First-principles data

F adatoms on the Ni-terminated (100) surface of δ-Ni2Si (axes b < a < c), A = 1.05 nm² by optB88-vdW//rev-vdW-DF2 (remark: not checked against measurements) => integral formation energy per adsorbate at 1.0 nm⁻², referred to gaseous F2 -3.60 eV, integral formation energy per adsorbate at 3.8 nm⁻², referred to gaseous F2 -3.55 eV
adsorbed layer of Al atoms on W(110), A = 1.14 nm² by rev-vdW-DF2 (remark: not checked against measurements; lies above a mixture of thinner and denser layers in rev-vdW-DF2) => ΔEf per adsorbate at 3.5 nm^-2 vs. Al(s), mean -0.87 eV, ΔEf per adsorbate at 5.3 nm^-2 vs. Al(s), mean -0.90 eV, ΔEf per adsorbate at 7.0 nm^-2 vs. Al(s), mean -0.92 eV
adlayer of iPr-amd on Co/Si-terminated CoSi2(110), 1.62 nm² cell, iPr-amd: N,N'-diisopropylacetamidinate by optB88-vdW//rev-vdW-DF2 (remark: not checked against measurements) => mean energy of formation per adspecies at a surface density of 0.6 nm⁻², relative to CH4(g), NH3(g) and H2(g) 4.86 eV, mean energy of formation per adspecies at a surface density of 1.2 nm⁻², relative to CH4(g), NH3(g) and H2(g) 4.88 eV, mean energy of formation per adspecies at a surface density of 1.9 nm⁻², relative to CH4(g), NH3(g) and H2(g) 5.33 eV
an adlayer of SiH3 on Si-terminated PtSi(011) (axes b < a < c), 1.58 nm² cell by RPBE//rev-vdW-DF2 (remark: not checked against measurements) => ΔEf per adsorbate at 0.6 nm^-2 vs. SiH4(g) and H2(g), mean -0.59 eV, ΔEf per adsorbate at 2.5 nm^-2 vs. SiH4(g) and H2(g), mean -0.59 eV, ΔEf per adsorbate at 3.8 nm^-2 vs. SiH4(g) and H2(g), mean -0.53 eV, ΔEf per adsorbate at 5.1 nm^-2 vs. SiH4(g) and H2(g), mean -0.47 eV, ΔEf per adsorbate at 5.7 nm^-2 vs. SiH4(g) and H2(g), mean -0.33 eV, ΔEf per adsorbate at 6.3 nm^-2 vs. SiH4(g) and H2(g), mean -0.20 eV
CHC adsorbed on Mo(110), A = 1.12 nm² by r2SCAN+rVV10//rev-vdW-DF2 => ΔEf per adsorbate at 6.2 nm^-2 vs. CH4(g) and H2(g), mean 1.52 eV, ΔEf per adsorbate at 7.1 nm^-2 vs. CH4(g) and H2(g), mean 1.63 eV
adlayer of RhCp on Si-terminated MnP-type RhSi(011) (axes b < a < c), A = 1.58 nm² by rev-vdW-DF2 (remark: not checked against measurements; the surface itself rearranges) => integral formation energy per adsorbate at 4.4 nm⁻², Rh(s)/CH4(g)/H2(g) references 5.16 eV
atomic fluorine adsorbed as a layer on Si-terminated Mo3Si(110), A = 1.35 nm² by r2SCAN+rVV10//rev-vdW-DF2 (remark: not checked against measurements) => integral formation energy per adsorbate at 0.7 nm⁻², referred to gaseous F2 -4.06 eV, integral formation energy per adsorbate at 3.0 nm⁻², referred to gaseous F2 -4.05 eV, integral formation energy per adsorbate at 5.9 nm⁻², referred to gaseous F2 -4.01 eV
atomic nitrogen adsorbed as a layer on Si-terminated NiSi2(111), A = 1.15 nm² by rev-vdW-DF2 (remark: not checked against measurements; the surface itself rearranges; lies above a mixture of thinner and denser layers in rev-vdW-DF2; may be far too high, as forms that rebuild the surface were set aside) => integral formation energy per adsorbate at 3.5 nm⁻², referred to gaseous N2 0.12 eV, integral formation energy per adsorbate at 7.8 nm⁻², referred to gaseous N2 -0.20 eV
an adlayer of BH on Ru(0001), 1.02 nm² cell by rev-vdW-DF2 => ΔEf per adsorbate at 1.0 nm^-2 vs. BH3(g) and H2(g), mean -1.72 eV, ΔEf per adsorbate at 5.9 nm^-2 vs. BH3(g) and H2(g), mean -2.06 eV, ΔEf per adsorbate at 11.8 nm^-2 vs. BH3(g) and H2(g), mean -1.93 eV, ΔEf per adsorbate at 15.7 nm^-2 vs. BH3(g) and H2(g), mean -1.84 eV, ΔEf per adsorbate at 16.7 nm^-2 vs. BH3(g) and H2(g), mean -1.81 eV, ΔEf per adsorbate at 17.7 nm^-2 vs. BH3(g) and H2(g), mean -1.78 eV
overlayer of NH on Si-terminated NbSi2(10-12), A = 1.53 nm² by r2SCAN+rVV10//rev-vdW-DF2 (remark: not checked against measurements) => ΔEf per adsorbate at 0.7 nm^-2 vs. NH3(g) and H2(g), mean -1.01 eV
(110) facet of NiAl, Al/Ni-terminated, with adsorbed OH, A = 0.94 nm² by optB88-vdW//rev-vdW-DF2 (remark: not checked against measurements) => ΔEf per adsorbate at 1.1 nm^-2 vs. H2O(g) and H2(g), mean -0.81 eV
ε-TaN(10-11) slab with a layer of I adatoms on its N-terminated surface, A = 1.12 nm² by r2SCAN+rVV10//rev-vdW-DF2 (remark: not checked against measurements) => integral formation energy per adsorbate at 0.9 nm⁻², referred to gaseous I2 -2.94 eV, integral formation energy per adsorbate at 1.8 nm⁻², referred to gaseous I2 -2.98 eV, integral formation energy per adsorbate at 2.7 nm⁻², referred to gaseous I2 -2.97 eV, integral formation energy per adsorbate at 3.6 nm⁻², referred to gaseous I2 -2.98 eV, integral formation energy per adsorbate at 4.5 nm⁻², referred to gaseous I2 -2.64 eV, integral formation energy per adsorbate at 5.4 nm⁻², referred to gaseous I2 -2.42 eV